At the r2SCAN+rVV10 level, RbKPb2Bi2 (Imm2) shows an unscreened plasma energy of the conduction electrons of 3.91 eV, a smallest principal Drude plasma energy ħω_p of 0.50 eV, a lowest plasmon energy of 10.77 eV, a −Re(ε)/Im(ε) at a wavelength of 633 nm of 1.2, a fraction of incident sunlight absorbed by an opaque specimen of 30 % and a daylight transmittance of a 10 nm film of 34 %.
According to r²SCAN, Mo$_{3}$Ta$_{2}$Ti$_{2}$ (C2/m) has an interband imaginary permittivity ε″ at 0.5 eV of 116, an interband imaginary permittivity ε″ at 0.75 eV of 68, an interband imaginary permittivity ε″ at 1 eV of 49, an interband imaginary permittivity ε″ at 1.25 eV of 41, an interband imaginary permittivity ε″ at 1.5 eV of 31 and an interband imaginary permittivity ε″ at 2 eV of 23.
At the r²SCAN level, CsGaK$_{4}$O$_{4}$ (Pbca) shows a formation energy of -1.62 eV/atom.
At the r2SCAN+rVV10 level, C16H26Cl4N2O8Pt (P-1) shows a density-of-states mass of conduction electrons of 5.9 m₀, an effective density of states at the conduction band edge at 300 K of 3.6e+20 per cm³, an energy separation between the two lowest conduction bands of 0.03 eV, a m$_{h}$* of 5.8 m₀, a DOS effective mass m*$_{DOS}$ (holes) of 7.5 m₀ and an effective DOS N$_{v}$ (T = 300 K) of 5.2e+20 per cm³.
At the r2SCAN+rVV10 level, C$_{12}$H$_{6}$Br$_{4}$O$_{4}$S (C2/c) shows an average electron effective mass of 3.50 m₀.
At the r²SCAN level, AlMn$_{6}$Si (P4/mmm) shows an elastic stiffness constant C$_{11}$ of 205 GPa, an elastic stiffness constant C$_{12}$ of 101 GPa, an elastic stiffness constant C$_{13}$ of 85.2 GPa, an elastic stiffness constant C$_{33}$ of 184 GPa, an elastic stiffness constant C$_{44}$ of 115 GPa and an elastic stiffness constant C$_{66}$ of 133 GPa.
At the r2SCAN+rVV10 level, Cs$_{3}$Sb$_{2}$ScTe$_{6}$ (C2/m) shows a zz component of the Sc electric-field-gradient tensor in its principal axis system of 0.69 ×10²¹ V/m², an asymmetry parameter η of the Sc EFG tensor of 0.21, a size of the Sc NMR quadrupolar coupling C$_{Q}$ of 3.64 MHz, a maximum scandium nuclear quadrupole resonance (NQR) frequency of 0.778 MHz, a zz component of the Sb electric-field-gradient tensor in its principal axis system of -0.80 ×10²¹ V/m² and an asymmetry parameter η of the Sb EFG tensor of 0.04.
According to r2SCAN+rVV10 shifted to the HSE06 gap, Rb2PuI2Br4 (C2/m) has a zero-frequency electronic refractive index of 1.95, a high-frequency dielectric constant of 3.79, an index of refraction n for 589 nm light of 2.07, a double refraction at long wavelengths of 0.120, a refractive-index anisotropy at 589 nm of 0.155 and an optical absorption edge at 1 μm⁻¹ (direct transitions only) of 1.98 eV.
At the r²SCAN level, GeNiTm (Pnma) shows an interband imaginary permittivity ε″ at 0.5 eV of 39, an interband imaginary permittivity ε″ at 0.75 eV of 18, an interband imaginary permittivity ε″ at 1 eV of 13, an interband imaginary permittivity ε″ at 1.25 eV of 16, an interband imaginary permittivity ε″ at 1.5 eV of 17 and an interband imaginary permittivity ε″ at 2 eV of 16.
At the r²SCAN level, AsCaFrO$_{4}$ (P2$_{1}$/m) shows a splitting of the top two valence bands of 0.04 eV.
At the r²SCAN level, VFePd2 (P4/mmm) (remark: metallic, and in good metals electrons carry most of the heat) shows a K/μ of 1.93, a speed of longitudinal sound waves of 5.55 km s⁻¹, a S-wave velocity V$_{S}$ of 3.07 km s⁻¹, a mean sound speed of 3.42 km s⁻¹, a Debye temperature of 423 K and a minimum phonon thermal conductivity of 1.1 W/m-K.
At the r²SCAN level, Al$_{3}$Dy (P6$_{3}$/mmc) shows a dysprosium 5d occupation number per atom of 2.7, a centre of gravity of the occupied Dy 5d states with respect to the Fermi energy of -2.46 eV, an aluminum 3p occupation number per atom of 2.0 and a centre of gravity of the occupied Al 3p states with respect to the Fermi energy of -3.29 eV.
At the r2SCAN+rVV10 level, BaSr2Al2Sb4 (C2/m) shows an interband imaginary permittivity ε″ at 3 eV of 15 and an interband imaginary permittivity ε″ at 5 eV of 9.4.
At the r2SCAN+rVV10 level, La6Sb3P2Se (C2/m) shows an interband imaginary permittivity ε″ at 3 eV of 9.7 and an interband imaginary permittivity ε″ at 5 eV of 7.6.
At the r²SCAN level, Lu3TaO7 (Cmcm) shows a density-of-states mass of conduction electrons of 7.5 m₀, an effective density of states at the conduction band edge at 300 K of 5.2e+20 per cm³, an energy separation between the two lowest conduction bands of 0.32 eV, a m$_{h}$* of 2.3 m₀, a DOS effective mass m*$_{DOS}$ (holes) of 2.6 m₀ and an effective DOS N$_{v}$ (T = 300 K) of 1.1e+20 per cm³.
According to r²SCAN, YMgGa3 (Cmcm) has a V/N of 20.5 Å3/atom.